Simulation summary

## low-density non-crystalline InGaZnO₄ (mass density 5.53 g/cm³), O atom (neighbours Ga at 1.84 Å (which has 4 O), Ga at 1.85 Å (4 O), In at 2.17 Å (3 O); 2.86 Å from the defect) at an O vacancy holding one H (charge 0; as H on metal; the missing O was bonded to 4 In; nearest metals In at 2.2 Å, In at 2.3 Å, In at 2.6 Å, In at 2.7 Å and Ga at 3.6 Å)
HSE06 on r2SCAN geometries results
remark: a learned potential made the glass; this form is never the stable one in HSE06
net s spin on the atom (in its PAW sphere): 0.013 electrons
net p spin on the atom (in its PAW sphere): 0.057 electrons

## amorphous indium-gallium oxide (1:2 In:Ga), In atom (neighbours O at 2.09, 2.11, 2.16, 2.18, 2.22 and 2.29 Å; nearest metal Ga at 2.88 Å; 4.66 Å from the defect) at an O vacancy with one H 2.5 Å away (charge 0; as H on metal; the missing O was bonded to 1 In and 3 Ga; the metals nearest to the vacant site are Ga at 1.8 Å, Ga at 2.0 Å, Ga at 2.3 Å, In at 2.6 Å and Ga at 3.2 Å)
DFT-r2SCAN results
remark: a learned potential made the glass; this form is never the stable one in HSE06
net s spin on the atom (in its PAW sphere): 0.002 electrons
net p spin on the atom (in its PAW sphere): 0.001 electrons
net d spin on the atom (in its PAW sphere): 0.000 electrons